Simulation summary

Q: What does optB88-vdW//r2SCAN+rVV10 give for the reaction O-H* + Hf(NMe2)4 → O-Hf(NMe2)3* + HNMe2 (with further changes of bonds; Hf(NMe2)4 = tetrakis(dimethylamido)hafnium) on W native oxide, modeled as a-WO$_{3}$ with 4.1 OH/nm² (A = 1.46 nm² per cell) (remark: r2SCAN+rVV10 missed its lab check on barriers; from a constrained structure, not a true saddle; one patch of a glass that a learned potential made)?
A: The activation barrier (from the adsorbed state) is 0.58 eV and the transition-state energy (relative to the separated reactants) is -1.46 eV.

Q: What does HSE06 ΔSCF on r2SCAN+rVV10 geometries give for a Cl atom (in Cl2H2HfN; bonded to Hf; accepting an H bond from N; one of 2 alike) of the adsorbed product of the step N-HfCl3* + NH3 → N-HfCl2(NH2)* + HCl (earlier: HfCl4 binds at N-H and loses Cl as HCl) on (0001) surface of β-Si$_{3}$N$_{4}$ with NH$_{2}$ and NH coverages of 6.0 and 6.0 nm⁻² (at a coverage of 0.67/nm²) (remark: not checked against measurements; the product may have lower forms)?
A: The core-level Cl 2p3/2 binding-energy shift (relative to Cl bonded to Hf in gaseous HfCl4) is -4.61 eV.